TiAgB (Cmcm), -2.4% biaxial strain in the (100) plane by SCAN -> density of states within about 0.2 eV of the Fermi level 0.341 states/eV per atom
indium orthovanadate (I4₁/a, no. 88) by LDA -> formation energy -2.27 eV per atom